Computed values

formula	space group	method	result
SiBr2	P-1	r²SCAN+D4	crystal density 3.53 g cm⁻³
BaO6TiW	No. 150	r2SCAN	formation energy from the elements -3.00 eV per atom
F6MnRb2	No. 225	r²SCAN+U+rVV10	formation energy from the elements -2.95 eV per atom
Co3Ga2Gd	No. 191	r2SCAN	formation energy from the elements -0.29 eV per atom